Simulation summary

[HSE06 hybrid DFT] Ga3VO7 [R3m]: computed band gap = 5.00 eV
[PET-OMAD-S (machine-learned potential)] coesite (silica), (100) biaxial strain, ε_∥ = +2.4%, ε_⊥ = 0: energy relative to the unstrained cell = 9.040 meV/atom, mean in-plane stress, positive in tension = 5.091 GPa